First-principles data

MACE-MPA-0+D3(BJ) (machine-learned potential) predicts that MgSiO3 [C2/m, no. 12] has a Hill shear modulus of 66.43 GPa, a Young's modulus E in the Hill approximation of 177.7 GPa, a Poisson's ratio (Hill) of 0.337, a speed of sound (longitudinal, polycrystalline) of 8.648 km s⁻¹, a transverse acoustic velocity v_T in polycrystalline form of 4.285 km s⁻¹ and a θ_D^el of 683.0 K. In the lab, MgSiO3 (enstatite, Pbca) shows a Poisson's ratio of 0.22 and a Debye temperature of 719 K. In the lab, MgSiO3 (orthorhombic) shows a longitudinal speed of sound of 8.078 km/s (single crystal, 298 K, Hill average from single-crystal elastic constants, Brillouin scattering). In the lab, MgSiO3 (perovskite) shows a shear modulus of 175 GPa (aggregate average, Brillouin spectroscopy). In the lab, MgSiO3 (perovskite, Pnma) shows a transverse speed of sound of 6.69 km/s (298 K). In the lab, MgSiO3 (phase not stated) shows a Young's modulus of 90 GPa (ceramic). vdW-DF2 gives Ga2Al3As5 [Imm2] an enthalpy of formation of -0.6 eV per atom. PBEsol gives O substituting for N in Al2GaBNP3 [Amm2] (1 in 4) (remark: doubtful) an energy of substitution of -1.9 eV. PBEsol gives Si2CGe(11-20) surface [R3m, no. 160] (6.8 Å film) an electronic density of states near the Fermi level (within about 0.2 eV) of 0.201 states/eV per atom. PBEsol predicts that wurtzite CdS(11-20) surface (8.3 Å film) has a surface energy σ of 0.4 J m-2. LDA predicts that NiBi2(0 0 1) surface [C2/m, no. 12] (16.4 Å film) (remark: doubtful: it includes the strain energy of another functional's geometry) has a surface energy σ of 0.5 J m-2. WC gives the (110) surface of Mg2Zn [C2/c] (8.6 Å film) a workfunction of 3.5 eV. PBE gives ordered Ge0.25Si0.75 [P2_1/m, no. 11] a cell parameter a of 6.758 angstrom, a lattice constant b of 3.904 angstrom and a cell length c of 12.89 angstrom. PBE gives the (100) surface of Ti3Nb [I4/mmm] (4.0 Å film) a surface energy σ of 1.6 J m-2. PBE gives ordered Ge0.5Sn0.5S0.5Te0.5(11-20) surface [R3m, no. 160] (8.3 Å film) a calculated direct band gap of 1.040 eV. r2SCAN+D3(BJ) predicts that HfZrSn2S8 [Pm] has an average spacing between neighboring layers of 5.917 angstrom. PBEsol predicts that the (110) surface of CoNiCu [I4mm] (5.3 Å film) has a calculated energy gap of 0.0 eV. HSE06@PBE predicts that LiGaO2(1 1 0) surface [P4/mmm, no. 123] (8.5 Å film) has a CBM depth below vacuum of 4.8 eV. PET-OMat-S (machine-learned potential) gives NbV2B3 [I4/mmm, no. 139] (remark: doubtful: the cell and its end members may not have kept one structure) a mixing enthalpy with respect to Fm-3m VB and Fm-3m NbB of 65.06 meV atom⁻¹. PBEsol gives B substituting for Si (next to 1 Ge and 3 Si) in Ge2Si3 [Cm] (1 in 18) an energy of substitution of 0.6 eV. LDA predicts that CdMg3Zn2Se6 [P3m1, no. 156] has a m_e* of 0.12 m_0. PBE gives EuCd2As2(0001) surface [P-3m1, no. 164] (7.3 Å film) (remark: doubtful) an electronic density of states near the Fermi level (within about 0.2 eV) of 0.398 states/eV per atom and a spin polarisation near the Fermi level of 90.88 %. PBE predicts that Al3Ag(1 1 1) surface [Pm-3m, no. 221] (11.6 Å film) (remark: doubtful: it includes the strain energy of another functional's geometry) has a surface energy σ of 0.6 J m-2. r2SCAN+SOC gives W5Mo(0 1 0) surface [Cmmm, no. 65] (9.0 Å film) a calculated energy gap of 0.0 eV. r2SCAN predicts that the (0001) surface of HfTi3 [P63/mmc] (9.3 Å film) has a surface energy σ of 2.1 J m-2. LDA predicts that ordered Hg0.5Zn0.5Se0.5Te0.5 [P3m1, no. 156] has a bulk modulus of 54 GPa. LAK predicts that neutral V_Nb in TiNbB2 [Amm2, no. 38] (28-atom cell, from the pure elements) (remark: doubtful: it includes the strain energy of another functional's geometry) has a defect formation enthalpy ΔH_f of 5.0 eV. MACE-MPA-0 (machine-learned potential) gives AgCrTe2 [R3m, no. 160] a volume of 27 Å3/atom. PBE gives HfNb2Zr2N5 [Cm, no. 8] a Hf–neighbour distance averaged over the 6 closest atoms of 2.228 angstrom and a Nb–neighbour distance averaged over the 6 closest atoms of 2.268 angstrom. PBE gives ordered Ge0.5Si0.5O2(1 1 0) surface [C222_1, no. 20] (10.0 Å film) a CBM depth below vacuum of 4.5 eV. PBEsol predicts that SnSe2 [Fd-3m] has an enthalpy of formation of -0.3 eV per atom. As measured, SnSe2 (P-3m1) has a formation enthalpy of -124.7 kJ/mol (298 K). LDA gives a freestanding sheet of BN [P-6m2, no. 187] (2 layers) (remark: doubtful) a CBM depth below vacuum of 1.8 eV. In experiments on BN (cubic, F-43m), the electron affinity is -0.3 eV. PBE gives ordered GaAs0.25P0.75 [P-43m, no. 215] (remark: doubtful) a static dielectric constant of 14. LAK predicts that O_N (site 3 of 4) in Hf5Zr2N7 [Immm, no. 71] (7.14% O) has an electronic density of states near the Fermi level (within about 0.4 eV) of 0.297 states/eV per atom. PBEsol+D3 gives a freestanding sheet of InSbSeTe2 an E_vac − E_VBM of 5.3 eV. r2SCAN+rVV10 gives a freestanding sheet of TiPtSe2Te2 [Pm, no. 6] (1 layer) (remark: doubtful) a workfunction of 5.0 eV. LDA gives ordered NiGe0.5Si0.5(0 0 1) surface [P2_1/m, no. 11] (17.0 Å film) an electronic density of states near the Fermi level (within about 0.2 eV) of 0.348 states/eV per atom.